Q: What does r2SCAN give for an In atom (neighbours O at 2.10, 2.11, 2.12 and 2.27 Å; nearest metal In at 2.92 Å; 1.49 Å from the defect) at an O vacancy (charge +1; the missing O was bonded to 3 In and 1 Ga; nearest metals In at 1.5 Å, In at 2.1 Å, In at 2.4 Å, Ga at 2.8 Å and In at 3.6 Å) in a-InGaZnO4 (cooling rate 270 K/ps) (remark: not checked against measurements; a learned potential made the glass; this method's Ga and In couplings were 30 to 70% too small in two measured radicals; the isotropic part lacks core polarization; this form is never the stable one in HSE06)?
A: The ¹¹⁵In isotropic hyperfine coupling constant is 1133 MHz, the principal value of A(¹¹⁵In) with the smallest magnitude is 1102 MHz, the A_mid(¹¹⁵In) (hyperfine principal value of intermediate magnitude) is 1108 MHz and the largest-magnitude principal value of the ¹¹⁵In hyperfine tensor is 1189 MHz.

Task: estimate the HSE06 on r²SCAN geometries result for an In atom (neighbours O at 2.03, 2.08, 2.13, 2.19 and 2.29 Å; nearest metal In at 3.03 Å; 4.98 Å from the defect) at an O vacancy holding one H (charge 0; as H on metal; the missing O was bonded to 3 In and 1 Zn; nearest metals Zn at 2.1 Å, In at 2.1 Å, In at 2.2 Å, In at 2.4 Å and In at 3.4 Å) in a-InZnO (In:Zn = 5:1) (remark: not checked against measurements; a learned potential made the glass; it may ionize in a larger cell; this method's Ga and In couplings were 30 to 70% too small in two measured radicals; the isotropic part lacks core polarization; this form is never the stable one in HSE06).
Answer: ¹¹⁵In isotropic hyperfine coupling constant 35.3 MHz, principal value of A(¹¹⁵In) with the smallest magnitude 30.7 MHz, A_mid(¹¹⁵In) (hyperfine principal value of intermediate magnitude) 31.0 MHz and largest-magnitude principal value of the ¹¹⁵In hyperfine tensor 44.1 MHz

Task: estimate the HSE06 on r²SCAN geometries result for an In atom (neighbours O at 2.04, 2.07, 2.13 and 2.15 Å; nearest metal Zn at 3.14 Å; 2.51 Å from the defect) at an O vacancy holding one H (charge 0; as H on metal; the missing O was bonded to 1 In and 2 Ga; nearest metals In at 1.9 Å, Zn at 2.0 Å, In at 2.4 Å, In at 2.5 Å and Ga at 3.4 Å) in a-InGaZnO (In:Ga:Zn = 4:1:1) (remark: not checked against measurements; a learned potential made the glass; the structure isn't a minimum in HSE06; this method's Ga and In couplings were 30 to 70% too small in two measured radicals; the isotropic part lacks core polarization; this form is never the stable one in HSE06).
Answer: ¹¹⁵In isotropic hyperfine coupling constant -38.0 MHz, principal value of A(¹¹⁵In) with the smallest magnitude -25.5 MHz, A_mid(¹¹⁵In) (hyperfine principal value of intermediate magnitude) -43.0 MHz and largest-magnitude principal value of the ¹¹⁵In hyperfine tensor -45.6 MHz

Task: estimate the HSE06 on r²SCAN geometries result for an In atom (neighbours O at 2.02, 2.06, 2.07 and 2.09 Å; nearest metal In at 3.19 Å; 2.45 Å from the defect) at an O vacancy (charge +1; the missing O was bonded to 2 In and 2 Ga; nearest metals Ga at 1.8 Å, Ga at 2.1 Å, In at 2.2 Å, In at 2.5 Å and Zn at 3.3 Å) in amorphous In-Ga-Zn oxide (In:Ga:Zn = 2:3:1) (remark: not checked against measurements; a learned potential made the glass; this method's Ga and In couplings were 30 to 70% too small in two measured radicals; the isotropic part lacks core polarization; this form is never the stable one in HSE06).
Answer: ¹¹⁵In isotropic hyperfine coupling constant 185 MHz, principal value of A(¹¹⁵In) with the smallest magnitude 173 MHz, A_mid(¹¹⁵In) (hyperfine principal value of intermediate magnitude) 175 MHz and largest-magnitude principal value of the ¹¹⁵In hyperfine tensor 207 MHz

Q: What does HSE06 on r²SCAN geometries give for an In atom (neighbours O at 2.10, 2.16, 2.16, 2.22, 2.30 and 2.56 Å; nearest metal Zn at 3.06 Å; 4.36 Å from the defect) at interstitial H (charge 0; as H on metal; nearest metals Zn at 1.7 Å, In at 2.4 Å, Zn at 2.8 Å, In at 2.9 Å and Zn at 3.1 Å) in a-InZnO (In:Zn = 1:2) (remark: a learned potential made the glass; the structure isn't a minimum in HSE06; this method's Ga and In couplings were 30 to 70% too small in two measured radicals; the isotropic part lacks core polarization; this form is never the stable one in HSE06)?
A: The ¹¹⁵In isotropic hyperfine coupling constant is -70.5 MHz, the principal value of A(¹¹⁵In) with the smallest magnitude is -68.0 MHz, the A_mid(¹¹⁵In) (hyperfine principal value of intermediate magnitude) is -71.5 MHz and the largest-magnitude principal value of the ¹¹⁵In hyperfine tensor is -72.1 MHz.

Q: What does r2SCAN give for the metal with the most spin at an O vacancy (charge +1) in amorphous In-Zn oxide (In:Zn = 1:3) (remark: not checked against measurements; a learned potential made the glass; this method's Ga and In couplings were 30 to 70% too small in two measured radicals; the isotropic part lacks core polarization; such forms are almost never the stable ones; most sites may ionize in a larger cell)?
A: The isotropic ¹¹⁵In hyperfine coupling (mean over 6 sites where that is In) is 2978 MHz, the ¹¹⁵In isotropic hyperfine parameter a_iso (lower end of the range over 6 sites where that metal is In) is 1970 MHz, the A_iso(¹¹⁵In) (max. of 6 sites where that metal is In) is 3999 MHz and the scatter (1σ) of the isotropic ¹¹⁵In hyperfine coupling (over 6 sites where that is In) is 712 MHz.

Task: estimate the r2SCAN result for an In atom (neighbours O at 2.10, 2.13, 2.17, 2.20 and 2.22 Å; nearest metal Zn at 2.99 Å; 2.16 Å from the defect) at an O vacancy holding one H (charge 0; as H on metal; the missing O was bonded to 1 In and 3 Zn; nearest metals Zn at 1.9 Å, Zn at 2.0 Å, In at 2.2 Å, Zn at 2.2 Å and Zn at 3.1 Å) in a-InGaZnO (In:Ga:Zn = 5:1:6) (remark: not checked against measurements; a learned potential made the glass; it may ionize in a larger cell; this method's Ga and In couplings were 30 to 70% too small in two measured radicals; the isotropic part lacks core polarization; this form is never the stable one in HSE06).
Answer: ¹¹⁵In isotropic hyperfine coupling constant 161 MHz, principal value of A(¹¹⁵In) with the smallest magnitude 155 MHz, A_mid(¹¹⁵In) (hyperfine principal value of intermediate magnitude) 157 MHz and largest-magnitude principal value of the ¹¹⁵In hyperfine tensor 171 MHz

Task: estimate the HSE06 on r²SCAN geometries result for an In atom (neighbours O at 2.13, 2.13, 2.20, 2.24, 2.25 and 2.26 Å; nearest metal Zn at 2.92 Å; 3.12 Å from the defect) at interstitial H (charge 0; as H on metal; nearest metals In at 2.4 Å, Zn at 2.7 Å, Zn at 2.8 Å, Zn at 3.0 Å and In at 3.1 Å) in a-InGaZnO (In:Ga:Zn = 3:1:2) (remark: a learned potential made the glass; the structure isn't a minimum in HSE06; this method's Ga and In couplings were 30 to 70% too small in two measured radicals; the isotropic part lacks core polarization; this form is never the stable one in HSE06).
Answer: ¹¹⁵In isotropic hyperfine coupling constant -28.4 MHz, principal value of A(¹¹⁵In) with the smallest magnitude -27.9 MHz, A_mid(¹¹⁵In) (hyperfine principal value of intermediate magnitude) -28.3 MHz and largest-magnitude principal value of the ¹¹⁵In hyperfine tensor -29.1 MHz

Task: estimate the HSE06 on r²SCAN geometries result for an In atom (neighbours O at 2.02, 2.07, 2.18 and 2.42 Å; nearest metal In at 3.15 Å; 2.07 Å from the defect) with the most spin in its sphere at an O vacancy (charge +1; the missing O was bonded to 4 In; nearest metals In at 1.9 Å, In at 2.1 Å, In at 2.3 Å, In at 2.8 Å and Zn at 3.8 Å) in a-InGaZnO (In:Ga:Zn = 3:1:1) (remark: not checked against measurements; a learned potential made the glass; the structure isn't a minimum in HSE06; this method's Ga and In couplings were 30 to 70% too small in two measured radicals; the isotropic part lacks core polarization; this form is never the stable one in HSE06).
Answer: ¹¹⁵In isotropic hyperfine coupling constant 2124 MHz, principal value of A(¹¹⁵In) with the smallest magnitude 2049 MHz, A_mid(¹¹⁵In) (hyperfine principal value of intermediate magnitude) 2052 MHz and largest-magnitude principal value of the ¹¹⁵In hyperfine tensor 2271 MHz

Q: What does r2SCAN give for an In atom (neighbours O at 2.07, 2.13, 2.20, 2.24 and 2.29 Å; H at 1.96 Å; nearest metal Zn at 3.02 Å; 1.96 Å from the defect) at interstitial H (charge 0; as H on metal; nearest metals Zn at 1.8 Å, In at 2.0 Å, In at 2.7 Å, Zn at 2.9 Å and Zn at 3.6 Å) in a-InGaZnO (In:Ga:Zn = 5:1:3) (remark: a learned potential made the glass; the structure isn't a minimum in HSE06; this method's Ga and In couplings were 30 to 70% too small in two measured radicals; the isotropic part lacks core polarization; this form is never the stable one in HSE06)?
A: The ¹¹⁵In isotropic hyperfine coupling constant is -75.0 MHz, the principal value of A(¹¹⁵In) with the smallest magnitude is -32.0 MHz, the A_mid(¹¹⁵In) (hyperfine principal value of intermediate magnitude) is -94.0 MHz and the largest-magnitude principal value of the ¹¹⁵In hyperfine tensor is -98.0 MHz.

Task: estimate the r2SCAN result for an In atom (neighbours O at 2.06, 2.11, 2.19 and 2.19 Å; nearest metal Zn at 2.68 Å; 2.32 Å from the defect) with the most spin in its sphere at an O vacancy (charge +1; the missing O was bonded to 2 In and 2 Zn; nearest metals Zn at 2.0 Å, In at 2.3 Å, Zn at 2.5 Å, In at 2.9 Å and Zn at 3.3 Å) in a-InZnO (In:Zn = 1:5) (remark: not checked against measurements; a learned potential made the glass; it may ionize in a larger cell; this method's Ga and In couplings were 30 to 70% too small in two measured radicals; the isotropic part lacks core polarization; this form is never the stable one in HSE06).
Answer: ¹¹⁵In isotropic hyperfine coupling constant 1786 MHz, principal value of A(¹¹⁵In) with the smallest magnitude 1756 MHz, A_mid(¹¹⁵In) (hyperfine principal value of intermediate magnitude) 1758 MHz and largest-magnitude principal value of the ¹¹⁵In hyperfine tensor 1844 MHz

Task: estimate the HSE06 on r²SCAN geometries result for an In atom (neighbours O at 2.12, 2.15, 2.16, 2.17 and 2.19 Å; nearest metal Zn at 3.05 Å; 4.79 Å from the defect) at an O vacancy (charge +1; the missing O was bonded to 2 In and 1 Zn; nearest metals Zn at 2.0 Å, In at 2.0 Å, In at 2.0 Å, In at 3.6 Å and Zn at 3.6 Å) in a-InZnO (In:Zn = 2:1) (remark: not checked against measurements; a learned potential made the glass; the structure isn't a minimum in HSE06; it may ionize in a larger cell; this method's Ga and In couplings were 30 to 70% too small in two measured radicals; the isotropic part lacks core polarization; this form is never the stable one in HSE06).
Answer: ¹¹⁵In isotropic hyperfine coupling constant 64.9 MHz, principal value of A(¹¹⁵In) with the smallest magnitude 64.1 MHz, A_mid(¹¹⁵In) (hyperfine principal value of intermediate magnitude) 64.5 MHz and largest-magnitude principal value of the ¹¹⁵In hyperfine tensor 66.1 MHz